DFT results

compound & space group & method & result \\
\hline
FeWO4 & Cmmm & r2SCAN+U & field gradient Vzz (Fe) -3.83 ×10²¹ V/m²; field gradient's asymmetry (Fe) 0.96; field gradient Vzz (W) 14.1 ×10²¹ V/m²; field gradient's asymmetry (W) 0.21 \\
hexagonal Sr2Ag3In6 intermetallic & P-62m & r2SCAN & field gradient Vzz (Sr) -0.38 ×10²¹ V/m²; field gradient's asymmetry (Sr) 0.00; quadrupole coupling size (Sr) 2.83 MHz; highest NQR line (Sr) 0.471 MHz; field gradient Vzz (Ag) -3.51 ×10²¹ V/m²; field gradient's asymmetry (Ag) 0.66 \\